{"formula": "amorphous HfO2 with 6.7 OH per nm²", "case": "reaction O-H* + HfCl4 → O-HfCl3* + HCl at a full inhibitor layer of butanoic acid (bound by nPrCOOH + OH* → C4H7O2* + H2O; 5.0 per nm²), 1.19 nm² cell", "xc": "rev-vdW-DF2//r2SCAN+rVV10", "remark": "not checked against measurements; a lower path may exist; from a constrained structure, not a true saddle; one patch of a glass that a learned potential made", "transition-state energy (relative to the separated reactants) [eV]": 2.98, "activation barrier (from the adsorbed state) [eV]": 3.39, "shift of the transition-state energy by the inhibitor (inhibited less uninhibited surface, each at its best site) [eV]": 4.29}